Calculated properties

Crystal	Symmetry	Case	Functional	Remark	E_surf [J/m²]	observed
zinc-blende ZnSe	F-43m	(110) surface, 6.0 Å film	DFT-PBEsol	-	0.44	surface energy = 0.6 J/m² ((110) face, fracture energy, fracture experiments)
4H-Cu	-	(0001)-oriented surface, 10.3 Å thick film	CHGNet 0.3.0 (machine-learned potential)	-	0.85	Cu (Fm-3m): mean surface energy = 1.78 J/m²
orthorhombic PdNiGe2	#26	(010)-oriented surface, 5.9 Å thick film	DFT-PBE	doubtful: it includes the strain energy of another functional's geometry	1.34	-
trigonal CdHg2S3	#156	(11-20)-oriented surface, 6.3 Å thick film	PET-OMAD-S+D3(BJ) (machine-learned potential)	-	0.56	-
SnSi4C2Ge3	Cm	(010) surface, 7.3 Å film	DFT-r2SCAN	doubtful: it includes the strain energy of another functional's geometry	1.23	-
WAl4	I4/m	(110) surface, 13.9 Å film	BLYP	doubtful: it includes the strain energy of another functional's geometry	1.06	-
zinc-blende AlAs	-	(110)-oriented surface, 18.2 Å thick film	DFT-PBE	-	0.71	-
tetragonal Zn5Se4Te	#119	(100)-oriented surface, 8.1 Å thick film	SevenNet-l3i5 (machine-learned potential)	-	0.31	-
orthorhombic FeCoPt2	#47	(110)-oriented surface, 6.5 Å thick film	BLYP	doubtful: it includes the strain energy of another functional's geometry	1.28	-
Lu4S5O	C2	(100) surface, 9.8 Å film	DFT-r2SCAN	-	0.71	-
ilmenite NaBiO3	-	(11-20)-oriented surface, 8.4 Å thick film	DFT-PBEsol	-	0.93	-
rhombohedral In4AlP5	#160	(11-20)-oriented surface, 8.3 Å thick film	PET-OMat-S (machine-learned potential)	-	0.59	-